## PbSiGe4 (Cc)
PBEsol results
longitudinal speed of sound in a polycrystal: 4.305 km/s
transverse speed of sound in a polycrystal: 2.503 km/s
elastic Debye temperature: 283.7 K

## V4NiPd (Cmmm), +1.5% biaxial strain in the (001) plane
r2SCAN+rVV10 results
density of states within about 0.2 eV of the Fermi level: 1.016 states/eV per atom
energy relative to the unstrained cell: 3.000 meV/atom
mean in-plane stress, positive in tension: 2.426 GPa

## tetragonal VTiCN (P4/nmm, #129)
BEEF-vdW results
energy of formation: -1.05 eV per atom

## In2AlGaS4 (P1)
BEEF-vdW results
volume: 27.9 Å³ per atom

## hexagonal CaAgGe (P63/mmc, #194)
HISS+SOC results
calculated band gap: 0.00 eV

## Ru2IrSi3 (P4/mmm)
PBEsol results
volume: 12.6 Å³ per atom

## 2H-CuAlO2 (P63/mmc), -2.4% biaxial strain in the (11-20) plane
r2SCANh results
calculated band gap: 3.44 eV

## triclinic CuAuCdGeS3Te (P1, #1), 1 GPa
PBEsol results
volume: 22.0 Å³ per atom

## monoclinic SnHf2SiO8 (P2/m, #10)
MACE-MPA-0 (machine-learned potential) results
energy of formation: -2.90 eV per atom

## trigonal GaAl5SbAs5 (P3m1, #156), (0001)-plane biaxial strain: -3%
GFN1-xTB (tight binding) results
remark: without LO-TO splitting
top optical phonon: 423 cm⁻¹

## orthorhombic CuPtAl2 (Pmmm, #47)
HSE06 results
volume: 13.8 Å³ per atom

## SbO2At (Cmcm)
rVV10 results
calculated band gap: 0.00 eV

## bcc Ba, (001)-plane biaxial strain: -1.5%
PBEsol results
resistivity times mean free path, ρλ (in the basal plane): 23.06 10⁻¹⁶ Ω m²
resistivity times mean free path, ρλ (along c): 21.72 10⁻¹⁶ Ω m²
energy relative to the unstrained cell: 0.862 meV/atom
mean in-plane stress, positive in tension: -0.166 GPa

## trigonal MgCdS2 (P3m1, #156), ε_[1-100] = -2%, uniaxial
CHGNet 0.3.0+D3(BJ) (machine-learned potential) results
energy relative to the unstrained cell: 0.574 meV/atom
uniaxial stress, positive in tension: -0.347 GPa

## monoclinic Ta2PdAuAl2 (C2/m, #12)
PBEsol results
volume: 15.6 Å³ per atom

## rhombohedral SnSi3 (R3m, #160)
r2SCAN results
lowest optical phonon at the zone centre (negative if imaginary): 83.39 cm⁻¹
mean lattice thermal conductivity at 300 K: 52.09 W/(m K)
lattice thermal conductivity across the c axis at 300 K: 58.62 W/(m K)
mean lattice thermal conductivity at 300 K with a single isotope of each element: 61.17 W/(m K)

## trigonal VZrS3Te (P3m1, #156)
rVV10 results
remark: without LO-TO splitting
top optical phonon: 339 cm⁻¹

## PbSe2 (Pa-3)
HSE06 results
remark: without LO-TO splitting
top optical phonon: 282 cm⁻¹

## rhombohedral LaAlCO (R-3m, #166)
PBEsol results
energy of formation: -1.45 eV per atom

## AlPt3 (Pm-3m)
HISS results
lowest optical phonon at the zone centre (negative if imaginary): 113.7 cm⁻¹

## Ag2ZnGeTe4 (I-4)
BEEF-vdW results
calculated band gap: 0.00 eV

## cubic Ba2ZnSeO6 (Fm-3m, #225)
PET-OMat-S (machine-learned potential) results
volume: 13.3 Å³ per atom

## orthorhombic Li2HgSiS2Se2 (Fmm2, #42)
PBEsol results
mean electron mass: 0.20 electron masses

## tetragonal TaPd6Zn (P4/mmm, #123)
MACE-MPA-0 (machine-learned potential) results
energy of formation: -0.47 eV per atom